Simulation summary

With r2SCAN meta-GGA, we obtain for N_O (4-fold site) in Co₄B₆O₁₃ (space group No. 217) (1 in 26) (remark: not the ground state; doubtful: the run may have ended in a false, metastable or unconverged electronic or spin state) a calculated largest energy gap near the Fermi level of 1.432 eV and a calculated HOMO-LUMO energy gap ΔEHL of 0.000 eV.
With BEEF-vdW, we obtain for V₂Se₃ (space group No. 8) a calculated band gap of 0.00 eV.
With GGA-PBEsol, we obtain for Ba4Ca3MgGe4 (space group Pm) a volume per atom of 30.9 Å³/atom.
With GGA-PBEsol, we obtain for Zn_Cd (site 3 of 3) in CuCd₆InO₈ (space group No. 111) (1 in 12) an energy of substitution of -0.84 eV.
Calculations on Sr₃NiAl₃Ge₂ (space group No. 157) with r2SCAN meta-GGA yield a lattice constant a of 7.205 angstrom and a cell length c of 4.520 angstrom.
With HSE06 hybrid DFT, we obtain for the (110) surface plane of MnFe₃PtNi₃ (space group No. 99) (3.7 Å film) a DOS near EF (about ±0.2 eV) of 0.304 states/eV per atom and a highest spin magnetic moment among all atomic sites of 4.347 μ_B.
With vdW-DF-cx, we obtain for S_Cl (next to 1 Mg and 2 Mn) in a sheet of Mg₂MnCl₆ (1 in 18) (remark: doubtful: it includes the strain energy of another functional's geometry) an energy of substitution of 1.80 eV.
With GGA-PBEsol, we obtain for MgZrTiO5 (space group C2/m) a K0 of 158 GPa.
Calculations on the (001) surface plane of NbCoSi (space group No. 129) (6.2 Å film) with r2SCAN meta-GGA yield a DOS near EF (about ±0.2 eV) of 0.605 states/eV per atom.
Calculations on AuBiAs (space group No. 198) with r2SCAN meta-GGA yield a DOS near EF (about ±0.4 eV) of 0.417 states/eV per atom.
With PET-OMAD-S (machine-learned potential), we obtain for the (100) surface of TiAl3N4 (space group I4/mmm) (10.3 Å film) a surface energy per unit area of 1.34 J m⁻².
Calculations on the (100) surface of Pt2Pd4In (space group C2/m) (8.6 Å film) with r2SCAN+SOC (remark: doubtful: it includes the strain energy of another functional's geometry) yield a surface energy per unit area of 1.93 J m⁻².
Calculations on ScZrIr₂ (space group No. 123) with optB88-vdW yield a DOS near EF (about ±0.4 eV) of 0.638 states/eV per atom.
Calculations on the (100) surface plane of zinc diarsenide (ZnAs₂) (space group No. 96) (8.0 Å film) with r2SCAN meta-GGA yield an ionisation energy of 4.63 eV.
Calculations on La_Ba in BaPtBi₃ (space group No. 1) (1 in 6) with HSEsol yield a DOS near EF (about ±0.4 eV) of 0.390 states/eV per atom.
With AM05, we obtain for the (112̄0) surface plane of LaYAsSb (space group No. 160) (8.6 Å film) (remark: doubtful: it includes the strain energy of another functional's geometry) a surface energy per unit area of 1.11 J m⁻².
With r2SCAN+SOC, we obtain for the (100) surface plane of Rh₃In (space group No. 59) (9.0 Å film) a calculated band gap of 0.00 eV.
With HSE06 hybrid DFT, we obtain for V_Bi⁰ in Ag₂In₃Bi (space group No. 42) (36-atom cell, from the pure elements) (remark: doubtful: it includes the strain energy of another functional's geometry) a defect formation energy of 0.43 eV.
With HSE06 hybrid DFT, we obtain for the (100) surface plane of gadolinium vanadate (GdVO₄) (space group No. 141) (10.8 Å film) an EA of 4.04 eV.
With MACE-MPA-0 (machine-learned potential), we obtain for Cu8As (space group I4/mmm) a GH of 36.56 GPa, a VRH Young's modulus of 99.85 GPa, a second-order elastic constant C11 of 185.1 GPa, a second-order elastic constant C12 of 70.93 GPa, a second-order elastic constant C13 of 113.5 GPa and a second-order elastic constant C33 of 148.4 GPa.
With r2SCAN meta-GGA, we obtain for Nb2FePd (space group P4/mmm) a formation enthalpy of -0.05 eV per atom.
Calculations on Li₂RaSiS₄ (space group No. 121) with r2SCAN meta-GGA yield a hole eff. mass (directional harmonic avg.) of 1.111 m_e.
With r2SCAN meta-GGA, we obtain for Cd₂Si (space group No. 225) a DOS near EF (about ±0.4 eV) of 0.201 states/eV per atom.
Calculations on Ru_Ge in orthorhombic copper germanate (space group No. 51) (25% Ru) with r2SCAN meta-GGA (remark: not the ground state; doubtful: the moment doesn't fit the electron count, so bands are partly filled on this k-mesh) yield a total spin moment ms of the cell of 3.691 μ_B and a highest spin magnetic moment among all atomic sites of 0.645 μ_B.
With r2SCAN+SOC, we obtain for Pb_In (site 4 of 4) in AuAgIn (space group No. 156) (1 in 16) a DOS near EF (about ±0.4 eV) of 0.282 states/eV per atom.
Calculations on the (001) surface of IrRh2 (space group I41/amd) (11.4 Å film) with r2SCAN+SOC yield a DOS near EF (about ±0.2 eV) of 1.291 states/eV per atom.
Calculations on Hf_Au⁰ in HfPdAu₂ (space group No. 59) (32-atom cell, from the pure elements) with r2SCAN meta-GGA yield a defect formation energy of 0.83 eV.
Calculations on TaMo₃C₂N₂ (space group No. 187) with TM (remark: doubtful: it includes the strain energy of another functional's geometry) yield a formation enthalpy of -0.52 eV per atom.
Calculations on Ir_Si (4-fold site) in benitoite-type BaSi₄O₉ (1 in 8) with MS1 (remark: doubtful: it includes the strain energy of another functional's geometry) yield an energy of substitution of 9.17 eV.
With r2SCAN meta-GGA, we obtain for Li_Ti in ramsdellite titanium dioxide (1 in 8) an energy of substitution of 9.99 eV.
With r2SCAN meta-GGA, we obtain for Y_Nb in AlB2-type niobium diboride (space group No. 191) (1 in 8) a lattice constant a of 3.118 angstrom, a cell length c of 3.387 angstrom, an avg. dopant–NN distance (12 neighbors) of 2.511 angstrom and a volume change per atom of 2.950 %.
With PET-OMAD-S+D3(BJ) (machine-learned potential), we obtain for the (112̄0) surface plane of ordered In₀.₆Ga₀.₄P₀.₄Sb₀.₆ (space group No. 160) (8.6 Å film) a surface energy per unit area of 0.65 J m⁻².